With r²SCAN+rVV10, we obtain for lanthanum(III) iodide (space group Cmcm) a highest phonon frequency of 161 cm-1, a highest longitudinal phonon frequency at gamma of 160 cm-1, a mean phonon frequency of 85 cm-1, a Debye temperature of the mean phonon frequency of 164 K, a widest phonon gap of 0 cm-1 and a zero point energy of 15.9 meV/atom.

Calculations on CuBa2Si2O7 (space group P-421m) (at 300 kelvin) with r2SCAN yield a lattice thermal conductivity within one 100 nm grain (a) of 1.6 W/(m K), a lattice thermal conductivity within one 100 nm grain (b) of 1.6 W/(m K) and a lattice thermal conductivity within one 100 nm grain (c) of 1.0 W/(m K).

Calculations on VBaO3Cl (space group Pnma) with r2SCAN yield a volume of 17.1 Å³/atom.

With HSE06 with spin–orbit coupling, we obtain for free holes in TiCa4N4 (space group P-1) a Seebeck coefficient at 900 K (doping 1e+18 per cm³) of 777 μV/K, a Seebeck coefficient at 900 K (doping 1e+19 per cm³) of 579 μV/K, a Seebeck coefficient at 900 K (doping 1e+20 per cm³) of 381 μV/K and a Seebeck coefficient at 900 K (doping 1e+21 per cm³) of 193 μV/K.

Calculations on BiCaO3 (space group R3) with r2SCAN yield an elastic constant (C15) of 8.1 GPa.

Calculations on free holes in MoSc2O6 (space group P42/mnm) with r²SCAN with spin–orbit coupling yield a Seebeck coefficient at 900 K (doping 1e+18 per cm³) of 729 μV/K, a Seebeck coefficient at 900 K (doping 1e+19 per cm³) of 530 μV/K, a Seebeck coefficient at 900 K (doping 1e+20 per cm³) of 334 μV/K and a Seebeck coefficient at 900 K (doping 1e+21 per cm³) of 149 μV/K.

Calculations on holes in SnWO4 (space group P21/c) with HSE06 with spin–orbit coupling yield a highest power factor over relaxation time (300 K) of 13 ×10¹⁰ W/(m K² s), a highest power factor over relaxation time (600 K) of 22 ×10¹⁰ W/(m K² s) and a highest power factor over relaxation time (900 K) of 26 ×10¹⁰ W/(m K² s).

Calculations on half-Heusler RhHfSb with r2SCAN yield a powder d of 69.6 pm/V, a largest d with pump and harmonic polarised alike of 95.1 pm/V, a refractive index of 3.817 and a Miller ratio of 0.028 pm/V.

Calculations on B1 lanthanum monoantimonide with HSE06 with spin–orbit coupling yield a undoped conductivity over relaxation time (300 K) of 47 ×10¹⁸ per Ω m s, a undoped conductivity over relaxation time (600 K) of 49 ×10¹⁸ per Ω m s and a undoped conductivity over relaxation time (900 K) of 51 ×10¹⁸ per Ω m s.

With HSE06 with spin–orbit coupling, we obtain for negative charge carriers (e⁻) in tetragonal barium tungsten oxide a Seebeck coefficient at 600 K (doping 1e+18 per cm³) of -781 μV/K, a Seebeck coefficient at 600 K (doping 1e+19 per cm³) of -583 μV/K, a Seebeck coefficient at 600 K (doping 1e+20 per cm³) of -386 μV/K and a Seebeck coefficient at 600 K (doping 1e+21 per cm³) of -196 μV/K.

With r2SCAN, we obtain for BaSiO3 (space group P212121) (remark: without LO-TO splitting) a highest zone-center phonon of 1037 cm-1.

Calculations on Al3Te3I (space group Pnma) (at 300 kelvin) with r²SCAN+rVV10 yield a frequency below which heat is carried in 100 nm grains (50%) of 54 cm-1 and a frequency below which heat is carried in 100 nm grains (90%) of 98 cm-1.

With HSE06 with spin–orbit coupling, we obtain for electrons in Ca4P2Se (space group Fd-3m) a Seebeck coefficient at 900 K (doping 1e+18 per cm³) of -537 μV/K, a Seebeck coefficient at 900 K (doping 1e+19 per cm³) of -340 μV/K and a Seebeck coefficient at 900 K (doping 1e+20 per cm³) of -160 μV/K.

Calculations on LaLiS2 (space group P21/c) with r2SCAN yield a rms displacement at 298 K (S, a) of 0.093 Å, a rms displacement at 298 K (S, b) of 0.092 Å and a rms displacement at 298 K (S, c) of 0.100 Å.

With r²SCAN+U, we obtain for TaMnSr2O6 (space group P21/c) a volume of 12.6 Å³/atom.

With r²SCAN+rVV10, we obtain for CoGeTe3 (space group R-3) (at 300 kelvin) a lattice thermal conductivity of 11 W/(m K), an isotopically pure lattice thermal conductivity of 11 W/(m K), a lattice thermal conductivity in 100 nm grains of 4.5 W/(m K), a lattice thermal diffusivity of 7.0 mm²/s, an isochoric heat capacity of 1.53 MJ/(m³ K) and a heat capacity weighted anharmonic linewidth percent of frequency of 1.4.